Sc$_2$SSe$_2$ in No. 71; DFT (r2SCAN); formation enthalpy -2.0 eV/atom
AgTa$_3$ in No. 223; PET-MAD-S 1.6 (machine-learned potential); formation enthalpy 0.2 eV/atom
Rh$_4$MnZr$_5$ in No. 123; hybrid DFT (HSE06); formation enthalpy -0.7 eV/atom
Rh₂SrSiGe in I4mm, #107; vdW-DF-cx (remark: doubtful: it includes the strain energy of another functional's geometry); formation enthalpy -0.9 eV/atom
MgHg2Zn2Te5 in Imm2; hybrid DFT (HSE06); formation enthalpy -0.5 eV/atom
Cu$_2$GeSb$_2$ in No. 122; PET-OMat-S (machine-learned potential); formation enthalpy 0.3 eV/atom
SnHgAg$_2$Se$_3$Te in No. 8; N12; formation enthalpy -0.2 eV/atom
PbBaCl in No. 166; rev-vdW-DF2; formation enthalpy -1.6 eV/atom
1T-NbSe$_2$; rev-vdW-DF2; formation enthalpy -0.9 eV/atom
Sn$_3$Pb$_4$Te$_7$ in No. 160; DFT (r2SCAN); formation enthalpy -0.4 eV/atom
MoFeSr$_2$Se$_6$ in No. 225; DFT (PBEsol); formation enthalpy -0.7 eV/atom
Sc$_6$TeSe$_4$ in No. 12; BEEF-vdW (remark: doubtful: it includes the strain energy of another functional's geometry); formation enthalpy -1.3 eV/atom
Ni$_3$Ti$_3$Ge$_2$Si in No. 44; DFT (r2SCAN); formation enthalpy -0.8 eV/atom
Ru$_7$Ni in No. 225; DFT (r2SCAN); formation enthalpy 0.2 eV/atom
AlAg$_2$ in No. 63; r2SCAN+SOC; formation enthalpy -0.1 eV/atom
PdPt$_4$MgSb in No. 123; SCAN (remark: doubtful: it includes the strain energy of another functional's geometry); formation enthalpy -0.6 eV/atom
CrPb2 in P6222; AM05 (remark: doubtful: it includes the strain energy of another functional's geometry); formation enthalpy 0.6 eV/atom
ZrSr$_2$O$_2$Se$_2$ in No. 139; DFT (r2SCAN); formation enthalpy -2.8 eV/atom
Mn3AlB4 in Pmmm; DFT (PBEsol); formation enthalpy -0.5 eV/atom
Ni₄MnY in F4̄3m, #216; RPA@PBEsol (remark: doubtful: it includes the strain energy of another functional's geometry); formation enthalpy -0.3 eV/atom
Ga$_{12}$Y in No. 225; OFR2; formation enthalpy 0.0 eV/atom
AlRhSr$_2$ in No. 160; N12; formation enthalpy -0.3 eV/atom
ZrMgSi$_2$O$_7$ in No. 5; vdW-DF (remark: doubtful: it includes the strain energy of another functional's geometry); formation enthalpy -3.0 eV/atom
Sn$_6$Ge$_5$Si in No. 156; hybrid DFT (HSE06) (remark: doubtful: it includes the strain energy of another functional's geometry); formation enthalpy 0.1 eV/atom
Ni2Cu5 in C2/c; vdW-DF2 (remark: doubtful: it includes the strain energy of another functional's geometry); formation enthalpy 0.1 eV/atom
PtCo$_4$Fe in No. 191; DFT (r2SCAN); formation enthalpy -0.1 eV/atom
ScHfLuTi5 in Amm2; DFT (r2SCAN); formation enthalpy 0.1 eV/atom
ordered In$_{0.25}$Ga$_{0.75}$As$_{0.25}$Sb$_{0.75}$ in No. 156; DFT (PBEsol); formation enthalpy -0.1 eV/atom
Pt$_2$HfS$_2$Se$_4$ in No. 156; HSE06+D3(BJ) (remark: doubtful: it includes the strain energy of another functional's geometry); formation enthalpy -0.9 eV/atom
Zr5In2N3 in R-3m; DFT (r2SCAN); formation enthalpy -1.4 eV/atom
Al$_4$PdSc$_2$Ge$_2$ in No. 139; DFT (r2SCAN); formation enthalpy -0.6 eV/atom
Sr2Ni6Sn in C2/m; DFT (r2SCAN); formation enthalpy 0.0 eV/atom